DFT results

| Formula | Symmetry | Case | Theory | Remark | l = 1 component of the spin population in the atom's PAW sphere [electrons] |
|---|---|---|---|---|---|
| monoclinic hafnia | #14 | $\mathrm{Zr_{Hf}}$-$\mathrm{N_{O}}$ pair, charge +2, spin 1/2, on the O site with 3 Hf at a mean 2.08 Å, about C1 symmetry, nucleus: N with 1 O at 1.38 Å, 1 Zr at 2.15 Å and 1 Hf at 2.24 Å, part of the defect and with the most spin | HSE06 | - | 0.522 |
| quartz (silicon dioxide) | #154 | $\mathrm{Cu_{i}}$-$\mathrm{Sn_{Si}}$ pair, charge +2, spin 1/2, about C1 symmetry, nucleus: O with 2 Si at 1.62 to 1.65 Å, 2.58 Å from the atom with the most spin | HSE06 | - | 0.009 |
| cubic diamond (carbon) | - | $\mathrm{O_{C}}$-$\mathrm{O_{C}}$ pair, charge +1, spin 1/2, about Cs symmetry, nucleus: O with 2 C at 1.40 Å, part of the defect, 2.03 Å from the atom with the most spin | HSE06 | - | 0.068 |
| monoclinic zirconium dioxide | #14 | point defect $\mathrm{In_{Zr}}$, charge +1, spin 1, about C1 symmetry, nucleus: O with 1 In at 2.08 Å and 2 Zr at 2.08 to 2.12 Å, 2.78 Å from the atom with the most spin | HSE06 | a lower, rearranged state exists | 0.058 |
| AlN (aluminum nitride) | - | $\mathrm{Zn_{Al}}$-$\mathrm{S_{N}}$ pair, charge +1, spin 1/2, about Cs symmetry, nucleus: N with 3 Al at 1.85 to 1.89 Å and 1 Zn at 1.91 Å, 3.36 Å from the atom with the most spin, mean of 2 alike | HSE06 | - | 0.037 |
| zircon (ZrSiO$_{4}$) | - | point defect $\mathrm{Al_{Si}}$, charge +1, spin 1, about C2 symmetry, nucleus: O with 1 Si at 1.63 Å and 2 Zr at 2.13 to 2.32 Å, 2.79 Å from the atom with the most spin, mean of 2 alike | HSE06 | a lower, rearranged state exists | 0.034 |
| monoclinic InGaZnO$_{4}$ (IGZO) | #10 | $\mathrm{Sn_{Ga}}$-$\mathrm{Li_{Zn}}$ pair, Ga and Zn ordered in rows, charge +1, spin 1/2, about C1 symmetry, nucleus: O with 2 Ga at 1.91 to 2.12 Å and 2 Zn at 1.97 to 2.01 Å, 2.69 Å from the atom with the most spin | HSE06 | - | 0.036 |
| c-boron nitride | - | $\mathrm{Mg_{B}}$-$\mathrm{C_{B}}$ pair, charge +1, spin 1/2, about Cs symmetry, nucleus: N with 4 B at 1.55 to 1.57 Å, 2.33 Å from the atom with the most spin | HSE06 | - | 0.057 |
| α-aluminum oxide | #167 | $\mathrm{H_{i}}$-$\mathrm{Ca_{Al}}$ pair, charge -1, spin 1/2, about C1 symmetry, nucleus: O with 4 Al at 1.86 to 1.98 Å and 1 H at 2.06 Å, 2.06 Å from the atom with the most spin, the higher in isotropic coupling's size of 2 such | HSE06 | this charge is never the stable one | 0.039 |
| hexagonal La2O3 | P-3m1 | Zr on La's site, charge 0, spin 1/2, about Cs symmetry, nucleus: O with 1 Zr at 2.17 Å and 3 La at 2.47 to 2.59 Å, 2.17 Å from the atom with the most spin | HSE06 | this charge is never the stable one | 0.004 |
| ZnO (zinc(II) oxide) | - | $\mathrm{S_{O}}$-$\mathrm{Li_{Zn}}$ pair, charge 0, spin 1/2, about Cs symmetry, nucleus: Li with 3 O at 1.87 to 1.88 Å and 1 S at 2.43 Å, part of the defect, 2.43 Å from the atom with the most spin | HSE06 | this charge is never the stable one | 0.001 |
| cubic yttria | #206 | $\mathrm{Si_{Y}}$-$\mathrm{Si_{Y}}$ pair, charge +1, spin 1/2, on the Y site with 6 O at a mean 2.28 Å and the Y site with 6 O at a mean 2.28 Å, about C1 symmetry, nucleus: O with 4 Y at 2.20 to 2.33 Å, 3.99 Å from the atom with the most spin | HSE06 | this charge is never the stable one | 0.010 |